Calculated properties

Formula  Space group  Method  Remark  Total magnetic moment per atom [μB/atom]
WSCl  F-43m, no. 216  rev-vdW-DF2  -  0.0
KLiS  P2_13, no. 198  DFT (r2SCAN)  -  0.0
Sr4AgPSe2  Cmmm, no. 65  DFT (r2SCAN)  -  0.0
NaCd2Sb5O14  C2, no. 5  DFT (r2SCAN)  -  0.0
Pr2CoTiO6  P2_1/c, no. 14  r²SCAN+U  4f moments left out  0.0
ZnSi2S5  C222  DFT (r2SCAN)  -  0.0
lutetium hydride oxide (LuHO)  P4/nmm, no. 129  DFT (r2SCAN)  -  0.0
La2Au2Cd  P4/mbm  DFT (r2SCAN)  -  0.0